Simulation summary

crystal & space group & method & perceptual lightness L* & colour parameter a* & b* & CIELAB chroma C* \\
\hline
SrPt$_{2}$Cu$_{3}$ & P6/mmm & DFT-r2SCAN & 77 & 2 & 4 & 5 \\